First-principles data

CrSb2S4I (No. 12)
functional: r2SCAN+rVV10
holes' distance to the next band at their edge: 0.09 eV
electrons' least distance to the next band, among the states near their edge: 0.20 eV
holes' least distance to the next band, among the states near their edge: 0.01 eV

CdSn9Sb2O24 (No. 3)
functional: r²SCAN
holes' distance to the next band at their edge: 0.28 eV
electrons' least distance to the next band, among the states near their edge: 1.02 eV
holes' least distance to the next band, among the states near their edge: 0.06 eV
distance from the electrons' edge to the other spin's: 0.00 eV
distance from the holes' edge to the other spin's: 0.00 eV

LiPbSeBr (P4/nmm)
functional: r²SCAN
holes' distance to the next band at their edge: 0.58 eV
electrons' least distance to the next band, among the states near their edge: 0.00 eV
holes' least distance to the next band, among the states near their edge: 0.20 eV
mean mass of the heavier carrier in r2SCAN: 0.24 mₑ

Y2O2Te (I4/mmm)
functional: r2SCAN+rVV10
holes' distance to the next band at their edge: 1.84 eV
electrons' least distance to the next band, among the states near their edge: 1.42 eV
holes' least distance to the next band, among the states near their edge: 1.40 eV
distance from the electrons' edge to the other spin's: 0.00 eV
distance from the holes' edge to the other spin's: 0.00 eV

TaO2I (No. 63)
functional: r²SCAN
holes' distance to the next band at their edge: 0.31 eV
electrons' least distance to the next band, among the states near their edge: 0.29 eV
holes' least distance to the next band, among the states near their edge: 0.00 eV
mean hole mass within the layers in r2SCAN: 0.68 mₑ

Li10Hf2MoN8 (P21)
functional: r²SCAN
holes' distance to the next band at their edge: 0.02 eV
electrons' least distance to the next band, among the states near their edge: 0.04 eV
holes' least distance to the next band, among the states near their edge: 0.00 eV
distance from the electrons' edge to the other spin's: 0.00 eV
distance from the holes' edge to the other spin's: 0.00 eV

TlCa2Nb3O10 (No. 14)
functional: r²SCAN
holes' distance to the next band at their edge: 0.00 eV
electrons' least distance to the next band, among the states near their edge: 0.40 eV
holes' least distance to the next band, among the states near their edge: 0.00 eV
distance from the electrons' edge to the other spin's: 0.00 eV
distance from the holes' edge to the other spin's: 0.00 eV

Ba2HfS4 (No. 139)
functional: r2SCAN+rVV10
holes' distance to the next band at their edge: 0.16 eV
electrons' least distance to the next band, among the states near their edge: 0.93 eV
holes' least distance to the next band, among the states near their edge: 0.08 eV

AgFeSe2 (No. 115)
functional: r2SCAN+rVV10
holes' distance to the next band at their edge: 0.65 eV
electrons' least distance to the next band, among the states near their edge: 0.04 eV
holes' least distance to the next band, among the states near their edge: 0.64 eV

BaMnSbF (No. 129)
functional: r²SCAN
holes' distance to the next band at their edge: 0.00 eV
electrons' least distance to the next band, among the states near their edge: 0.00 eV
holes' least distance to the next band, among the states near their edge: 0.00 eV

Ga7As5Se2I2 (Imm2)
functional: r2SCAN+rVV10
holes' distance to the next band at their edge: 0.35 eV
electrons' least distance to the next band, among the states near their edge: 0.49 eV
holes' least distance to the next band, among the states near their edge: 0.34 eV
mean electron mass within the layers: 0.12 mₑ

Ca3SnS4 (Pm-3m)
functional: r2SCAN+rVV10
remark: or more
holes' distance to the next band at their edge: 3.00 eV
holes' least distance to the next band, among the states near their edge: 3.00 eV